When the (11-20) surface of Al5PAs3Sb (space group R3m) (6.0 Å film) is calculated with DFT (LDA), the E_vac − E_VBM is 5.33 eV.

We ran DFT-PBEsol on a neutral Si self-interstitial in Si₃Ge₇ (space group R3m) (40-atom host supercell) (remark: doubtful) and found that its total magnetization of the cell is 0.193 μB and its highest spin magnetic moment among all atomic sites is 0.030 μB.